Calculated properties

Within GGA-PBEsol, Cl substituting for N (ClN) in BN [No. 216] (charge state +1, 1 unpaired electron) (remark: rough, as a distortion around the defect is nearly unstable; rough, as it relaxed to another structure than r2SCAN's; that move may be an artifact of one k-point) is found to have a bond-stretching force constant k between Cl and its nearest B neighbor of 7.0 eV/Å² and a radial force constant k_r between Cl and each of the 2nd to 4th closest neighbouring B atoms of 1.9 eV/Å².